We ran DFT-HSE06 on Ge substituting for Al (next to 1 N) in In3Al2N4As (Cm) (1 in 6) and found that its density of electronic states g(E) within roughly 0.4 eV on either side of the Fermi level is 0.056 states/eV per atom. When monoclinic GeS2O8 (C2/m, monoclinic) is calculated with r2SCANh, the computed maximum gap around the Fermi energy is 5.461 eV and the computed E_LUMO − E_HOMO is 5.461 eV. We ran DFT-r2SCAN on Sn substituting for Ta (site 1 of 2) in Zr2Ta2MoC5 (Cm) (1 in 6) and found that its substitutional energy is 5.6 eV. We ran DFT-PBEsol on a (100)-oriented film of Hf3Si (~11 Å thick) and found that its vacuum work function is 3.7 eV. When the (010) surface of Sc2NO (C2/c) (12.5 Å film) is calculated with DFT-r2SCAN, the vacuum work function is 3.2 eV. We ran DFT-HSE06 on the (101) surface of NbAu4 (I4/mmm) (11.4 Å film) and found that its density of electronic states g(E) within roughly 0.2 eV on either side of the Fermi level is 0.423 states/eV per atom. We ran DFT-PBEsol on a (110)-oriented film of Ca3SnSe4 (~12 Å thick ({100} of the parent cubic lattice), outermost Ca replaced by Zn) (remark: doubtful) and found that its vacuum work function is 5.3 eV. We ran DFT-HSE06 on orthorhombic BaAl2Se2Te2 (Cccm, orthorhombic) and found that its computed maximum gap around the Fermi energy is 2.911 eV and its computed E_LUMO − E_HOMO is 2.911 eV. When tetragonal Mg4AgGa5 (P4/mmm, tetragonal) is calculated with DFT-HSE06, the computed energy band gap is 0.0 eV. When trigonal Ba2SeH2 (P-3m1, trigonal) is calculated with TPSS, the computed Eg^dir is 2.733 eV. When the (100) surface of Cs2RhF4Cl2 (I4/mmm) (3.5 Å film) is calculated with DFT-PBEsol, the maximum local spin moment is 0.614 Bohr magnetons. We ran PET-OMat-S (machine-learned potential) on NiCu2Zn3 (P4/mmm) and found that its minimum optical phonon frequency ω_min at the Γ point (imaginary modes negative) is 87.96 cm^-1. When orthorhombic Cs2PdSe2 (Pbam, orthorhombic) is calculated with DFT-HSE06, the B0 is 26 GPa. When hexagonal ordered Hf0.5Zr0.5B2 (P6/mmm, hexagonal) is calculated with HSEsol+SOC, the density of electronic states g(E) within roughly 0.4 eV on either side of the Fermi level is 0.080 states/eV per atom. We ran HSEsol on the (100) facet of monoclinic CsAgBiCl6 (C2, monoclinic) (film thickness 10.7 Å) and found that its computed energy band gap is 0.0 eV. When Rb2GeClI2Br (Immm) is calculated with vdW-DF2 (remark: doubtful: the cell and its end members may not have kept one structure), the ΔH_mix relative to Rb2GeClBr3 (Immm) and Rb2GeClI3 (Immm) is -24.94 meV/atom.